Task: estimate the r²SCAN+rVV10 result for Ga₄Ge₄Te₃S in Pm, monoclinic.
Answer: modulus of rigidity (Hill average) 21.68 GPa, VRH Young's modulus 53.32 GPa, Γ-point frequency of the computational cell's topmost phonon branch 303.5 cm^-1, mixing energy relative to GaGeTe and GaGeS in the R3̄m structure 9.016 meV/atom and polycrystalline Poisson's ratio ν (Hill average) 0.229

Q: What does MACE-MPA-0 (machine-learned potential) give for Lu₂InSn₃O₆ in C2/m, monoclinic?
A: The modulus of rigidity (Hill average) is 39.09 GPa, the VRH Young's modulus is 103.4 GPa, the polycrystalline Poisson's ratio ν (Hill average) is 0.323, the longitudinal acoustic velocity (polycrystalline average) is 4.425 km s⁻¹, the aggregate shear-wave velocity VS is 2.264 km s⁻¹ and the Debye temperature from elastic constants is 295.8 K.

Task: estimate the SevenNet-l3i5 (machine-learned potential) result for Li₂SrPbSb₂ in P3̄m1, trigonal.
Answer: modulus of rigidity (Hill average) 11.71 GPa, VRH Young's modulus 30.97 GPa, elastic stiffness coefficient c11 52.69 GPa, elastic stiffness coefficient c12 23.97 GPa, elastic stiffness coefficient c13 21.12 GPa and elastic stiffness coefficient c33 32.63 GPa

Q: What does DFT-PBEsol give for YSc₂In₃Te₆ in C2/m, monoclinic?
A: The modulus of rigidity (Hill average) is 23.42 GPa, the VRH Young's modulus is 57.60 GPa, the polycrystalline Poisson's ratio ν (Hill average) is 0.230, the longitudinal acoustic velocity (polycrystalline average) is 3.353 km s⁻¹, the aggregate shear-wave velocity VS is 1.987 km s⁻¹ and the Debye temperature from elastic constants is 210.7 K.

Q: What does MACE-MPA-0 (machine-learned potential) give for SrLa₂AlN in P4/mmm, tetragonal?
A: The modulus of rigidity (Hill average) is 35.76 GPa, the VRH Young's modulus is 89.04 GPa, the elastic stiffness coefficient c11 is 101.9 GPa, the elastic stiffness coefficient c12 is 49.78 GPa, the elastic stiffness coefficient c13 is 27.95 GPa and the elastic stiffness coefficient c33 is 109.7 GPa.

Task: estimate the PET-OMat-S+D3(BJ) (machine-learned potential) result for OsAsSb in Pmn2₁, orthorhombic.
Answer: modulus of rigidity (Hill average) 99.02 GPa, VRH Young's modulus 246.7 GPa, polycrystalline Poisson's ratio ν (Hill average) 0.246, longitudinal acoustic velocity (polycrystalline average) 5.117 km s⁻¹, aggregate shear-wave velocity VS 2.972 km s⁻¹ and Debye temperature from elastic constants 367.3 K

Q: What does PET-MAD-S 1.6 (machine-learned potential) give for Ta₂NbV₂ in Amm2, orthorhombic?
A: The modulus of rigidity (Hill average) is 36.43 GPa, the VRH Young's modulus is 100.8 GPa, the Γ-point frequency of the computational cell's topmost phonon branch is 243.8 cm^-1, the mixing energy relative to Ta₃V₂ and Nb₃V₂ in the I4/mmm structure is 2.115 meV/atom, the polycrystalline Poisson's ratio ν (Hill average) is 0.384 and the longitudinal acoustic velocity (polycrystalline average) is 4.141 km s⁻¹.

Task: estimate the MACE-MPA-0 (machine-learned potential) result for Ni6HfAl in P-6m2.
Answer: modulus of rigidity (Hill average) 62.67 GPa, VRH Young's modulus 167.1 GPa, elastic stiffness coefficient c11 257.4 GPa, elastic stiffness coefficient c12 137.3 GPa, elastic stiffness coefficient c13 105.0 GPa and elastic stiffness coefficient c33 290.5 GPa

Q: What does PET-OMAD-S+D3(BJ) (machine-learned potential) give for Sb₃GaSe₄Te₂ in Cm, monoclinic (remark: doubtful: this method may have relaxed the cell to another structure than the given one)?
A: The modulus of rigidity (Hill average) is 19.03 GPa and the VRH Young's modulus is 50.73 GPa.

Task: estimate the DFT-PBEsol result for SrSe₃ in P4̄2₁m, tetragonal.
Answer: modulus of rigidity (Hill average) 26.51 GPa, VRH Young's modulus 65.37 GPa, elastic stiffness coefficient c11 69.56 GPa, elastic stiffness coefficient c12 39.79 GPa and elastic stiffness coefficient c13 19.67 GPa

Q: What does DFT-PBEsol give for Hg₇Se₆Te in R3m, rhombohedral?
A: The modulus of rigidity (Hill average) is 14.00 GPa, the VRH Young's modulus is 38.39 GPa, the elastic stiffness coefficient c11 is 73.47 GPa, the elastic stiffness coefficient c12 is 40.16 GPa, the elastic stiffness coefficient c13 is 35.20 GPa and the elastic stiffness coefficient c33 is 79.17 GPa.

Task: estimate the SevenNet-l3i5 (machine-learned potential) result for CuSnAsSb in R3m, rhombohedral.
Answer: modulus of rigidity (Hill average) 12.67 GPa, VRH Young's modulus 35.16 GPa, elastic stiffness coefficient c11 77.07 GPa, elastic stiffness coefficient c12 45.25 GPa, elastic stiffness coefficient c13 36.39 GPa and elastic stiffness coefficient c33 78.60 GPa

Task: estimate the DFT-PBEsol result for KCuTe in P6₃/mmc, hexagonal.
Answer: modulus of rigidity (Hill average) 20.56 GPa, VRH Young's modulus 51.14 GPa, elastic stiffness coefficient c11 93.45 GPa, elastic stiffness coefficient c12 35.54 GPa and elastic stiffness coefficient c13 11.68 GPa

Task: estimate the PET-OMat-S (machine-learned potential) result for Fe5Al4Si in P4/mmm.
Answer: modulus of rigidity (Hill average) 94.29 GPa, VRH Young's modulus 240.0 GPa, elastic stiffness coefficient c11 252.9 GPa, elastic stiffness coefficient c12 144.5 GPa, elastic stiffness coefficient c13 134.7 GPa and elastic stiffness coefficient c33 250.6 GPa

Q: What does SevenNet-l3i5 (machine-learned potential) give for Ba₂In₂O₅ in C2/m, monoclinic?
A: The modulus of rigidity (Hill average) is 32.61 GPa, the VRH Young's modulus is 84.19 GPa, the polycrystalline Poisson's ratio ν (Hill average) is 0.291, the longitudinal acoustic velocity (polycrystalline average) is 4.308 km s⁻¹, the aggregate shear-wave velocity VS is 2.340 km s⁻¹ and the Debye temperature from elastic constants is 296.0 K.

Q: What does DFT-PBEsol give for In₂AlGaB₂Sb₆ in P1, triclinic?
A: The modulus of rigidity (Hill average) is 32.85 GPa, the VRH Young's modulus is 83.03 GPa, the polycrystalline Poisson's ratio ν (Hill average) is 0.264, the HV (empirical estimate) is 4.960 GPa, the longitudinal acoustic velocity (polycrystalline average) is 4.250 km s⁻¹ and the aggregate shear-wave velocity VS is 2.407 km s⁻¹.

Task: estimate the PET-MAD-S 1.6 (machine-learned potential) result for In₂Ga₃As₄Bi in I4̄m2, tetragonal.
Answer: modulus of rigidity (Hill average) 26.36 GPa, VRH Young's modulus 68.10 GPa, elastic stiffness coefficient c11 92.48 GPa, elastic stiffness coefficient c12 28.13 GPa, elastic stiffness coefficient c13 41.79 GPa and elastic stiffness coefficient c33 82.62 GPa

Q: What does SevenNet-l3i5 (machine-learned potential) give for Cu3InC in Pm-3m?
A: The modulus of rigidity (Hill average) is 17.83 GPa, the VRH Young's modulus is 51.30 GPa, the elastic stiffness coefficient c11 is 215.6 GPa, the elastic stiffness coefficient c12 is 100.8 GPa, the elastic stiffness coefficient c44 is 5.88 GPa and the polycrystalline Poisson's ratio ν (Hill average) is 0.439.

Task: estimate the PET-OMAD-S (machine-learned potential) result for CuAl₃As₂Se₂ in P4̄m2, tetragonal.
Answer: modulus of rigidity (Hill average) 30.50 GPa, VRH Young's modulus 79.69 GPa, elastic stiffness coefficient c11 119.0 GPa, elastic stiffness coefficient c12 33.48 GPa, elastic stiffness coefficient c13 55.16 GPa and elastic stiffness coefficient c33 92.07 GPa

Task: estimate the DFT-PBEsol result for La₂Se₃ in R3̄c, rhombohedral.
Answer: modulus of rigidity (Hill average) 12.99 GPa, VRH Young's modulus 35.91 GPa, elastic stiffness coefficient c11 80.53 GPa, elastic stiffness coefficient c12 56.76 GPa and elastic stiffness coefficient c13 39.72 GPa

Q: What does PET-OMat-S (machine-learned potential) give for NbAu in P4/mmm?
A: The modulus of rigidity (Hill average) is 69.76 GPa, the VRH Young's modulus is 184.7 GPa, the elastic stiffness coefficient c11 is 243.5 GPa, the elastic stiffness coefficient c12 is 132.3 GPa, the elastic stiffness coefficient c13 is 139.2 GPa and the elastic stiffness coefficient c33 is 263.7 GPa.

Task: estimate the PET-OMAD-S (machine-learned potential) result for Na₃Sr₃P₂Sb in P6̄2m, hexagonal.
Answer: modulus of rigidity (Hill average) 26.11 GPa, VRH Young's modulus 62.69 GPa, elastic stiffness coefficient c11 63.69 GPa, elastic stiffness coefficient c12 16.01 GPa, elastic stiffness coefficient c13 20.15 GPa and elastic stiffness coefficient c33 75.90 GPa

Q: What does PET-OMAD-S (machine-learned potential) give for AgAu₃In₈ in Pm3̄m, cubic?
A: The modulus of rigidity (Hill average) is 13.73 GPa, the VRH Young's modulus is 38.46 GPa, the Γ-point frequency of the computational cell's topmost phonon branch is 149.1 cm^-1, the mixing energy relative to AuIn₂ and AgIn₂ in the Fm3̄m structure is 1.544 meV/atom, the polycrystalline Poisson's ratio ν (Hill average) is 0.400 and the longitudinal acoustic velocity (polycrystalline average) is 2.933 km s⁻¹.

Task: estimate the MACE-MPA-0 (machine-learned potential) result for TiZn₂Si in P4/mmm, tetragonal.
Answer: modulus of rigidity (Hill average) 66.74 GPa, VRH Young's modulus 170.6 GPa, elastic stiffness coefficient c11 201.4 GPa, elastic stiffness coefficient c12 104.5 GPa, elastic stiffness coefficient c13 85.87 GPa and elastic stiffness coefficient c33 199.6 GPa

Task: estimate the SevenNet-l3i5 (machine-learned potential) result for CaCu₂In in Pmma, orthorhombic.
Answer: modulus of rigidity (Hill average) 18.32 GPa, VRH Young's modulus 49.83 GPa, polycrystalline Poisson's ratio ν (Hill average) 0.360, longitudinal acoustic velocity (polycrystalline average) 3.746 km s⁻¹, aggregate shear-wave velocity VS 1.754 km s⁻¹ and Debye temperature from elastic constants 217.8 K

Q: What does DFT-PBEsol give for AlSc₂In in P4/mmm, tetragonal (remark: doubtful: differences from other cells or methods may come from unequal k-meshes, smearings or other settings)?
A: The modulus of rigidity (Hill average) is 43.60 GPa, the VRH Young's modulus is 110.2 GPa, the elastic stiffness coefficient c11 is 138.4 GPa, the elastic stiffness coefficient c12 is 19.99 GPa, the elastic stiffness coefficient c13 is 69.72 GPa and the elastic stiffness coefficient c33 is 105.3 GPa.

Task: estimate the PET-OMat-S (machine-learned potential) result for Zn₃TeN₄ in I4̄2m, tetragonal.
Answer: modulus of rigidity (Hill average) 68.66 GPa, VRH Young's modulus 175.0 GPa, elastic stiffness coefficient c11 181.8 GPa, elastic stiffness coefficient c12 101.5 GPa, elastic stiffness coefficient c13 102.8 GPa and elastic stiffness coefficient c33 186.3 GPa

Task: estimate the MACE-MPA-0 (machine-learned potential) result for Hf₃Si₃N₈ in R3̄m, rhombohedral.
Answer: modulus of rigidity (Hill average) 86.17 GPa, VRH Young's modulus 227.0 GPa, elastic stiffness coefficient c11 303.4 GPa, elastic stiffness coefficient c12 141.4 GPa, elastic stiffness coefficient c13 136.2 GPa and elastic stiffness coefficient c33 454.5 GPa

Task: estimate the PET-OMat-S (machine-learned potential) result for Ta₅As₂P₃ in P6̄m2, hexagonal.
Answer: modulus of rigidity (Hill average) 119.0 GPa, VRH Young's modulus 294.2 GPa, elastic stiffness coefficient c11 272.3 GPa, elastic stiffness coefficient c12 113.5 GPa, elastic stiffness coefficient c13 135.0 GPa and elastic stiffness coefficient c33 396.2 GPa

Q: What does DFT-PBEsol give for Al₃BN₂P₂ in Pm, monoclinic?
A: The modulus of rigidity (Hill average) is 79.94 GPa, the VRH Young's modulus is 201.5 GPa, the polycrystalline Poisson's ratio ν (Hill average) is 0.260, the longitudinal acoustic velocity (polycrystalline average) is 9.251 km s⁻¹, the aggregate shear-wave velocity VS is 5.267 km s⁻¹ and the Debye temperature from elastic constants is 739.6 K.

Task: estimate the MACE-MPA-0 (machine-learned potential) result for Co2Al2GaSi in Imma.
Answer: modulus of rigidity (Hill average) 54.76 GPa, VRH Young's modulus 142.3 GPa, polycrystalline Poisson's ratio ν (Hill average) 0.299, longitudinal acoustic velocity (polycrystalline average) 5.965 km s⁻¹, aggregate shear-wave velocity VS 3.195 km s⁻¹ and Debye temperature from elastic constants 441.7 K

Q: What does DFT-r2SCAN give for Na₃LiBr₄ in Pm3̄m, cubic?
A: The modulus of rigidity (Hill average) is 14.71 GPa, the VRH Young's modulus is 36.59 GPa, the Γ-point frequency of the computational cell's topmost phonon branch is 170.6 cm^-1, the polycrystalline Poisson's ratio ν (Hill average) is 0.243, the longitudinal acoustic velocity (polycrystalline average) is 3.646 km s⁻¹ and the aggregate shear-wave velocity VS is 2.123 km s⁻¹.